Q: What does r²SCAN+rVV10 give for cubic perovskite RbPbCl3 (space group Pm-3m)?
A: The atomic volume is 35.4 A^3/atom.

Task: estimate the r²SCAN result for monoclinic Al4InK3Te8 (space group Cc).
Answer: atomic volume 35.8 A^3/atom